First-principles data

1. bare Ru(0001) vs. methylated amorphous SiO2 standing in for SiOCH, σ(Si-CH3) = 2.8 nm⁻², σ(OH) = 1.4 nm⁻², initial uptake of tricarbonyl(trimethylenemethane)ruthenium after the inhibitor acetylacetone (enol) (100 Pa; a layer with a one-molecule gap in each cell wherever it stays), precursor partial pressure 10 Pa: transition-state theory on rev-vdW-DF2//r²SCAN+rVV10 (no better than guessing on published processes) (remark: this method missed its lab check on sticking probabilities; first steps on ideal surfaces, not a film's selectivity; one patch of a glass that a learned potential made; the slab may have a lower form; this approach missed its lab check on selectivity; uptake on Ru(0001) is rough; uptake on SiOCH may be too low) log10 uptake rate on Ru(0001) minus log10 uptake rate on SiOCH at 150 °C 10.1